Calculated properties

With r2SCAN meta-GGA, we obtain for a Li$_{3}$AlGa$_{2}$S$_{3}$Se$_{3}$(010) slab (Cm) (16.5 Å thick film) an electron affinity of 4.21 eV. With DFT (PBE), we obtain for Si at the As position (SiAs) in AlAs (1 out of 16) an a-axis lattice constant of 5.735 angstrom, a ⟨d⟩ from the doped site to its 4 NNs of 2.440 angstrom and a volume change per atom of 0.090 %. Calculations on an AlN(10$\bar{1}$0) slab (10.8 Å thick film) with PBEsol+D3(BJ) yield a calculated E$_{g}$^dir of 2.768 eV. Measurements on bulk AlN (2H wurtzite, P63mc) find a band gap of 6.3 eV (direct). Calculations on a zinc-blende AlP(110) slab (9.7 Å thick film) with PBE0@PBE yield a valence band maximum below the vacuum level of 6.54 eV.